First-principles data

compound  case  functional  remark  result
reaction ZrCp2Cl2* → ZrCpCl2* + (Cp)* on Si-terminated ZrSi2(021) (axes c < a < b)  -  harmonic transition-state theory on r2SCAN+rVV10//rev-vdW-DF2  the same calculation in rev-vdW-DF2 missed its lab check on barriers; the barrier may be far too high, as the path may not begin at the reactant's lowest pose; the saddle is mainly another motion than the bond's breaking  log₁₀ of the forward rate constant kf (s⁻¹) at 200 °C 2.7; log₁₀ of the forward rate constant kf (s⁻¹) at 300 °C 4.5; log₁₀ of the forward rate constant kf (s⁻¹) at 400 °C 5.7; 300 °C reverse rate constant per site at unit coverages, log10(k/s⁻¹) -4.4; log10 of the reactive uptake coefficient per gas-surface collision at T = 300 °C -4.5
splitting of surface-bound SiH3N(CH3)2 into adsorbed SiH2N(CH3)2 and one hydrogen adatom on the silicon-terminated (112) face of tetragonal MoSi2 precovered with 19.4 molybdenum atoms per square nanometer  A = 1.24 nm²  harmonic transition-state theory on optB88-vdW//rev-vdW-DF2  the same calculation in rev-vdW-DF2 missed its lab check on clean surfaces' barriers; the surface itself rearranges; the layer rearranges into a lower form than its reference; an adsorbed state may be short-lived; it may split as it lands; the barrier may be far too high, as the top wasn't joined to the reactant; no saddle, as the path falls straight to the products; may be too fast, as any rise to the separated fragments isn't counted; further bonds break past the saddle  log₁₀ of the forward rate constant kf (s⁻¹) at 200 °C 8.0; log₁₀ of the forward rate constant kf (s⁻¹) at 300 °C 8.9; log₁₀ of the forward rate constant kf (s⁻¹) at 400 °C 9.6
reaction NiCp(NO)* + H* → Ni(NO)* + CpH* on Al-terminated NiAl(100)  -  harmonic transition-state theory on r2SCAN+rVV10//rev-vdW-DF2  the same calculation in rev-vdW-DF2 missed its lab check on barriers; an adsorbate's ring lies on the surface, and has nearly left its metal; only an estimate, as no saddle converged  lg(kf/s⁻¹) at 200 °C, site-normalised, unit coverages -8.9; lg(kf/s⁻¹) at 300 °C, site-normalised, unit coverages -5.0; lg(kf/s⁻¹) at 400 °C, site-normalised, unit coverages -2.2
surface step H2* → 2 H* over mixed Al/Rh-terminated RhAl(110) carrying 13.8 H per nm²  A = 1.01 nm²  harmonic transition-state theory on RPBE//rev-vdW-DF2  getting through the layer probably has a higher barrier  log₁₀ of the forward rate constant kf (s⁻¹) at 200 °C 7.0; log₁₀ of the forward rate constant kf (s⁻¹) at 300 °C 7.5; log₁₀ of the forward rate constant kf (s⁻¹) at 400 °C 7.7; 300 °C reverse rate constant per site at unit coverages, log10(k/s⁻¹) 12.0; log10 of the reactive sticking coefficient at 300 °C, neglecting site blocking by the layer -4.5
the reaction N(CH3)2* → CH3NCH2* + H* on Si-terminated TaSi2(10-12) precovered with 11.8 Si per nm²  1.53 nm² cell  harmonic transition-state theory on r2SCAN+rVV10//rev-vdW-DF2  the same calculation in rev-vdW-DF2 missed its lab check on clean surfaces' barriers  log₁₀ of the forward rate constant kf (s⁻¹) at 200 °C -0.6; log₁₀ of the forward rate constant kf (s⁻¹) at 300 °C 1.7; log₁₀ of the forward rate constant kf (s⁻¹) at 400 °C 3.3; 300 °C reverse rate constant per site at unit coverages, log10(k/s⁻¹) -2.6
cyclo[CH2CH2CH2CH2CH2]* ⟶ cyclo[CH2CH2CH2CH2CH]* + H* on Mo5Si3(110) with Si termination  -  harmonic transition-state theory on RPBE//rev-vdW-DF2  the reactant is unbound in this method, so this means little  log₁₀ of the forward rate constant kf (s⁻¹) at 200 °C -2.7; log₁₀ of the forward rate constant kf (s⁻¹) at 300 °C -0.2; log₁₀ of the forward rate constant kf (s⁻¹) at 400 °C 1.5
elementary step CH3CH2OH* → CH3CHOH* + H* on PF3-covered Ru(0001) with 2.9 preadsorbed PF3 per nm²  A = 1.02 nm²  harmonic transition-state theory on rev-vdW-DF2  this method missed its lab check on clean surfaces' barriers  log₁₀ of the forward rate constant kf (s⁻¹) at 200 °C 6.8; log₁₀ of the forward rate constant kf (s⁻¹) at 300 °C 7.8; log₁₀ of the forward rate constant kf (s⁻¹) at 400 °C 8.5; 300 °C reverse rate constant per site at unit coverages, log10(k/s⁻¹) 6.2
reaction Ti(N(CH3)2)3(Cp)* + H* → Ti(N(CH3)2)2(Cp)* + HN(CH3)2* on N/Ti-terminated TiN(100)  -  harmonic transition-state theory on rev-vdW-DF2  this method missed its lab check on barriers  lg(kf/s⁻¹) at 200 °C, site-normalised, unit coverages -2.4; lg(kf/s⁻¹) at 300 °C, site-normalised, unit coverages 0.4; lg(kf/s⁻¹) at 400 °C, site-normalised, unit coverages 2.3; 300 °C reverse rate constant per site at unit coverages, log10(k/s⁻¹) -16.7